Compound  Space group  Case  Method  Remark  Result
4H-silicon carbide  -  complex formed by a nitrogen interstitial defect and sulfur incorporated on the carbon sublattice (N$_\text{i}$–S$_\text{C}$), at the h site of C, total magnetic moment 1 μ_B for q = 0 and 0 μ_B for q = -1, metastable configuration for q = 0  HISS  one charge is never the lowest (negative U); such values missed their lab check  relaxation energy (charge 0, from the geometry of charge -1) 0.65 eV; Huang Rhys factor (charge 0, from the geometry of charge -1) 10; effective phonon energy (charge 0, along the 0/-1 configuration coordinate) 59 meV; relaxation energy (charge -1, from the geometry of charge 0) 0.79 eV; Huang Rhys factor (charge -1, from the geometry of charge 0) 12; effective phonon energy (charge -1, along the 0/-1 configuration coordinate) 65 meV
cubic diamond (carbon)  -  complex formed by substitutional tin and substitutional aluminum (Sn$_\text{C}$–Al$_\text{C}$), lowest-energy configuration for each charge state  r2SCAN  -  lowest principal value of the elastic dipole (positive if it expands the crystal) (charge 0) 53.8 eV; middle principal value of the elastic dipole (positive if it expands the crystal) (charge 0) 74.3 eV; highest principal value of the elastic dipole (positive if it expands the crystal) (charge 0) 77.2 eV
gaseous MnF2  -  name: manganese difluoride  binary-encounter-Bethe (BEB) theory on G0W0 levels//ωB97X-D3(BJ)  not checked against measurements  total electron-impact ionization cross section at 12 eV 0.00565 Å²; total electron-impact ionization cross section at 15 eV 0.265 Å²; total electron-impact ionization cross section at 20 eV 1.39 Å²; total electron-impact ionization cross section at 30 eV 3.13 Å²; total electron-impact ionization cross section at 50 eV 4.90 Å²; total electron-impact ionization cross section at 70 eV 5.65 Å²
rearranged form of bare monoclinic HfO2(001), then modified (O replaced by 2 F: 5.7 per nm²)  -  recoil ejection of HfF from the surface, kick along the outward normal to the group HfF as a whole, which has 3 Hf-O and 3 Hf-F bonds to the surface and whose Hf lies 1.69 Å below the highest atom, 1.06 nm² cell at 0 K  r²SCAN molecular dynamics  not checked against measurements  outward kinetic energy left to the HfF4 once it has escaped (estimated after a recoil of 13.7 eV) 2.14 eV; outward kinetic energy left to the HfF4 once it has escaped (estimated after a recoil of 17.68 eV) 6.93 eV; outward kinetic energy left to the HfF4 once it has escaped (estimated after a recoil of 29.47 eV) 17.64 eV
amorphous GaZnO_x (Ga/Zn = 1/1)  -  O atom (bonded to 1 Ga and 3 Zn; to 1 Ga and 2 Zn without the defect; 2.04 Å from the defect) at interstitial H (charge -1; as a hydroxyl; nearest metals Ga at 2.5 Å, Zn at 2.6 Å, Zn at 2.8 Å, Zn at 2.8 Å and Ga at 3.1 Å)  LAK on r²SCAN geometries  such values missed their lab check; a learned potential made the glass; metals trap two of the electrons; includes a lasting rearrangement of the glass  quadrupole coupling C_Q of ¹⁷O 5.51 MHz
Si(110):H (1 H per top Si)  -  etch step (*Si)Si(OH)3 + H2O(g) → *SiH + Si(OH)4(g) (H2O breaking the last Si-Si back bond; once the site has reacted with 2 H2O), A$_{cell}$ = 1.25 nm²  rev-vdW-DF2//r²SCAN+rVV10  not checked against measurements  adsorption energy before reaction (negative if bound) -0.47 eV
Be atom inserted into amorphous ZrB$_2$  -  initially placed in the largest voids and relaxed, averaged over sites  r2SCAN  not checked against measurements; a learned potential made the glass  solution energy (against bulk Be) -0.27 eV
P21/c monoclinic phase of Hf$_{0.25}$Zr$_{0.75}$O$_2$ with Mg dopants at 6.25% of cation sites and charge-neutralizing O vacancies at 3.12% of sites  -  σ = 0, single SQS configuration, Zr$_{23}$Hf$_7$Mg$_2$O$_{62}$  HSE06 on r²SCAN+rVV10 geometries  not checked against measurements  highest filled level relative to the polar Pca21 phase's (aligned at the anions) -0.05 eV; lowest empty level relative to the polar Pca21 phase's (aligned at the anions) -0.20 eV
Hf$_2$Si$_2$O$_5$N$_2$ in the amorphous state  -  reaction Si-O + NH3 → Si-NH2 + H-O of one molecule with one Si-O bond, at one 1.65 Å bond picked as typical, with the attacked Si bonded to 2 O and 2 N, and the leaving O to 1 Si and 2 Hf at angles of 85° and 133° to the bond, at the transition state  r²SCAN+rVV10  a learned potential made the glass; other bonds change too; the highest of 2 saddles; a higher saddle may lie on the way  imaginary wavenumber with the rest of the glass held still 201 cm-1; distance from the attacked Si to the leaving O 1.79 Å; distance from the attacked Si to the molecule's N 2.43 Å; distance from the molecule's N to the transferred H 1.79 Å; distance from the leaving O to the transferred H 1.01 Å
amorphous InZnO_x (In/Zn = 1/3)  -  Zn atom (bonded to 4 O; 2.38 Å from the defect) at an O vacancy (charge +2; the missing O was bonded to 4 Zn; nearest metals Zn at 2.2 Å, Zn at 2.4 Å, Zn at 2.5 Å, Zn at 2.8 Å and Zn at 3.5 Å)  r2SCAN  such values missed their lab check; a learned potential made the glass  quadrupole coupling C_Q of ⁶⁷Zn 46.5 MHz; field-gradient asymmetry η 0.08
(CH$_3$)$_3$CN* release from Mo((CH$_3$)$_3$CN)2(N(CH$_3$)$_2$)2* to form Mo((CH$_3$)$_3$CN)(N(CH$_3$)$_2$)2* on Mo(321) bearing a coadsorbed O layer of 7.8 atoms per nm²  -  slab cell with a surface area of 1.67 nm²  r²SCAN+rVV10//rev-vdW-DF2  the same calculation in rev-vdW-DF2 missed its lab check on clean surfaces' barriers  energy of the transition state relative to the gas-phase reactant -2.68 eV
reaction Co(tmeda)Cl2* → CoCl2* + tmeda* on Co/Si-terminated CoSi(100) precovered with 10.2 H per nm²  -  1.56 nm² cell, tmeda: tetramethylethylenediamine  r²SCAN+rVV10//rev-vdW-DF2  the same calculation in rev-vdW-DF2 missed its lab check on clean surfaces' barriers; the barrier may be too high, as the path starts above the reactants' lowest state; the energy of spin polarization is rev-vdW-DF2's; only an estimate, as no saddle converged; the slab's lower magnetic state isn't used  activation barrier from the adsorbed reactant 1.10 eV; energy of the transition state relative to the gas-phase reactant 0.29 eV
interstitial H near the SiO$_2$/Si$_{0.75}$Ge$_{0.25}$(110) interface, with the Si$_{0.75}$Ge$_{0.25}$ strained to Si  -  4.3 Å into the amorphous SiO2 from interface 1, bonded to 1 Si at charge +1, bonded to 1 Si at charge -1, Fermi level at the VBM of Si0.75Ge0.25, against H2 molecules  HSE06  one site in one model; its rebonding leaves an atom further out short of a bond; not checked against measurements  formation energy (charge +1) 0.78 eV; formation energy (charge -1) 1.63 eV
O3 adsorbed on Ir(211) precovered with 1.6 (MeCp) per nm²  -  1.82 nm² cell  rev-vdW-DF2  includes a transfer of charge that depends on the cell, and is probably overstated; an adsorbed state may be short-lived; only a state on top of the layer, and a chemisorbed one may have been missed; it may split as it lands  longest O-O bond length within the adsorbate 1.34 Å
intermediate minimum on the reaction profile for Ga–O scission by the F⁻ anion in the water-solvated Ga$_2$O$_3$ model cluster GaCl$_2$(H$_2$O)-OGa(OH)$_2$(H$_2$O)  -  3 further explicit waters, etchant at 1 mol/L, a path on which the metal first binds the new group; at this point: with the bond whole and a new group other than water on the metal  ωB97M-V/SMD//B3LYP-D4  -  Ga-O Wiberg bond order (bond to the leaving group) 0.54; intrinsic atomic orbital charge on the central Ga 1.11 e; intrinsic atomic orbital charge on the leaving O -0.84 e; Ga-F Wiberg bond order (new bond) 0.53
monoclinic zirconia  -  complex formed by the oxygen vacancy and lanthanum incorporated on the zirconium sublattice (V$_\text{O}$–La$_\text{Zr}$), lowest-energy configuration for each charge state  HSE06  the supercell may bias an open shell's anisotropy; not checked against measurements  transition level above the valence band top at a hydrostatic volume change of -1.5% (+1/0) 3.956 eV; transition level above the valence band top at a hydrostatic volume change of +1.5% (+1/0) 3.979 eV; transition level above the valence band top at -2% biaxial strain in the (001) plane (+1/0) 4.078 eV; transition level above the valence band top at +2% biaxial strain in the (001) plane (+1/0) 3.926 eV; transition level above the valence band top at -1% strain under uniaxial stress along [100] (+1/0) 3.993 eV; transition level above the valence band top at +1% strain under uniaxial stress along [100] (+1/0) 3.930 eV
Mo/o-HfO$_2$/Mo stack in short circuit ((001)-oriented Pca2_1 film, (110)-oriented metal)  -  8 cation planes thick, bcc Mo strained to fit the film, abrupt single-domain model, polarization counted from cubic fluorite, with 1/2 O added for each outermost cation at its top interface, polarized toward the top interface  PBEsol on r²SCAN+rVV10 geometries  not checked against measurements  out-of-plane electric field in the film (negative if it opposes the polarization) -0.8 MV/cm
MgSiO$_3$ in the amorphous state  -  one Ar atom, at one cell's bottleneck, in a ring of 3 Mg, 3 Si and 6 O atoms, centred 2.03 Å from the nearest atom of the undisturbed glass, closest contact Ar to O 2.60 Å  r²SCAN+rVV10  a learned potential made the glass; bonds of the glass change; one of the path's saddles is unconfirmed, so the barrier may be too low; a lower path may be missing  length of the hop over the barrier 4.6 Å; largest net move of an atom of the glass in the hop over the barrier 2.3 Å; barrier of that single hop from its shallower side (at coarser settings) 0.70 eV; barrier of that single hop from its deeper side (at coarser settings) 2.48 eV
(110) face of GaP, otherwise bare  -  reaction AsH3(g) + Cl* → AsH2* + HCl(g) (exchange with a surface group; the molecule's H atom bonds to the surface group's Cl atom, and the rest of the molecule stays on the surface) at a surface Ga atom, H adsorbed on a neighboring P atom, simulation cell of 1.25 nm²  r²SCAN+rVV10  -  H-Cl distance at the transition state (a bond that the reaction forms) 1.31 Å; As-H distance at the transition state (a bond that the reaction breaks) 2.86 Å; Ga-Cl distance at the transition state (a bond that the reaction breaks) 2.79 Å
dititanium nitride  P4$_2$/mnm, no. 136  cleavage fracture on (100) planes, anti-rutile-type structure, cut between atomic planes 0.46 Å apart, with Ti outermost on both sides  PBEsol on rescaled r²SCAN geometries  not checked against measurements; may be of another magnetic state  relaxed work of separation (both faces together, in the 1×1 cell) 6.22 J/m²; rigid work of separation (both faces together, unrelaxed) 7.00 J/m²; peak traction (in rigid separation, estimated at r2SCAN's peak opening) 38.3 GPa
gaseous PMe2(NHtBu)  -  name: (tert-butylamino)dimethylphosphine  binary-encounter-Bethe (BEB) theory on G0W0 levels//ωB97X-D3(BJ)  this method missed its lab check  peak total electron-impact ionization cross section 24.9 Å²
Cu replacing Mo at the coincidence interface between tetragonal MoSi$_2$ (110) and body-centred cubic Ta (110)  -  one solute atom per 1.06 nm², with Ta strained 1.4% and -3.1% to fit a 3:7 surface-cell match at 24.7° rotation  PBEsol  not checked against measurements; an idealized interface, with no sites tried inside the Ta  segregation energy from a substitutional site in bulk MoSi2 (negative if bound) (most stable site) -1.55 eV
hexagonal lanthanum oxide  P$\bar{3}$m1, no. 164  complex formed by a native oxygen interstitial and a native oxygen interstitial (O$_\text{i}$–O$_\text{i}$), charge -2, at a 6-fold site of O, C1 symmetry, local vibrational mode: the 6th highest of 6, mostly of atoms other than the defect's O and O  r2SCAN  its lab check passed, but had no case like this; may lie within the host's longitudinal optical band  harmonic wavenumber 564 cm-1; harmonic wavenumber (¹⁸O in place of ¹⁶O at both of the defect's O) 562 cm-1
N-substituted o-HfO$_2$ (Pca2₁, polar) with N on 3.12% of anion sites and compensating vacancies on 1.56% of O sites  -  (001) film strained 0% biaxially, Hf$_{32}$O$_{61}$N$_2$ model cell, uniform switching in which each polar layer turns spacer and each spacer turns polar  r²SCAN+rVV10  not checked against measurements  switching barrier 75.8 meV per formula unit; energy of the reversed state relative to the start, with the dopants left in place 31.8 meV per formula unit; spontaneous polarization (half the charge switched along c) 52.0 μC/cm²
2H-MoTe2  P63/mmc  Pt on Mo's site  DD-RSH-CAM  a charge may not be stable  lowest stable charge -2 e
amorphous HfO$_2$ on an amorphous In$_3$GaZn$_2$O$_8$ substrate  -  Ga atom (bonded to 4 O at 1.85 to 1.89 Å and 1 F at 2.17 Å; bonded to the added F; 3.6 Å into the amorphous In3GaZn2O8 from the interface) at an O vacancy with added F (charge +1; 2.8 Å into the amorphous In3GaZn2O8 from the interface) in a stack  r²SCAN ΔSCF on HSE06 geometries  atoms' shifts narrowly missed their lab check; one small model of the interface  core-level Ga 2p binding-energy shift (relative to the mean line inside the amorphous In3GaZn2O8 without the defect) 0.75 eV
tungsten incorporated on the nickel sublattice at the Σ5 (210) symmetric tilt grain boundary about [001] in CsCl-type NiAl  -  solute coverage 2.73 atoms/nm²  r²SCAN + Landauer transport  this method missed its lab check on pure metals' clean boundaries; the solute changed the boundary's structure; may not be converged  specific resistance added to the clean boundary's 0.426 fΩ m²; specific resistance 1.24 fΩ m²; mean electron reflection probability 55.8 %; Landauer conductance per area 0.4493 ×10¹⁵ S/m²
amorphous oxide with a metal composition of In:Ga:Zn = 2:1:2  -  H atom (neighbours Zn at 1.60 Å (which has 3 O), Ga at 1.77 Å (4 O); nearest O at 2.37 and 2.58 Å) at interstitial H (charge -1; as H on metal; nearest metals Zn at 1.6 Å, Ga at 1.8 Å, In at 2.8 Å, In at 3.1 Å and In at 3.3 Å)  r2SCAN  such values missed their lab check, which had only other elements; a learned potential made the glass; usually not the lowest form at this charge  quadrupole coupling C_Q of ²H 0.064 MHz; field-gradient asymmetry η 0.41
ZB ZnS(110) at a coverage of 1 H$_2$S per top-layer Zn (2/3 as H$_2$S*, 1/3 as SH* + H*)  -  band of the S-H stretch of weakly hydrogen-bonded SH2 bonded to Zn (the higher in wavenumber of 2 such; one mode per cell) at the reacting site after the step S-H* + MoO2Cl2 → S-MoO2Cl* + HCl, 1.2 nm² per periodic cell  PBEsol  the product may have lower forms  mean length of the stretching bonds 1.378 Å
rutile titanium dioxide  P4$_2$/mnm, no. 136  yttrium incorporated on the titanium sublattice (Y$_\text{Ti}$), charge 0, spin 1/2, about C1 symmetry, nucleus: Ti with 6 O at 1.83 to 2.11 Å, 2.11 Å from the atom with the most spin  DD-PBE0 on HSE06 geometries  -  isotropic ⁴⁷Ti hyperfine coupling a 2.66 MHz; axial ⁴⁷Ti hyperfine coupling b (A∥ = a + 2b) -0.18 MHz; net spin on the atom (in its Voronoi cell) -0.019 electrons
Ga vacancy (V_Ga) near the heterojunction of pseudomorphic Al$_{0.5}$Ga$_{0.5}$N with GaN(0001)  -  1.0 Å into Al$_{0.5}$Ga$_{0.5}$N from interface 2, N-face GaN (000$\bar{1}$) / Al$_{0.5}$Ga$_{0.5}$N, 4-fold N coordination  HSE06  one site in one model; a metastable level; the defect moves or rebonds away from this site; a broken-symmetry spin state; this method missed its lab check; includes rebonding  vertical level above valence band of GaN (charge +2 to +1) 2.76 eV; relaxation energy after the vertical transition (charge +2 to +1) 2.45 eV; mass-weighted displacement ΔQ between the charge states (+2/+1) 10.8 amu^½ Å
amorphous oxide with a metal composition of In:Ga:Zn = 4:1:1  -  O atom (bonded to 2 In and 1 Ga at 1.84 to 2.09 Å), defect-free quenched configuration #7  LAK on r²SCAN geometries  such values missed their lab check; a learned potential made the glass  quadrupole coupling C_Q of ¹⁷O 5.09 MHz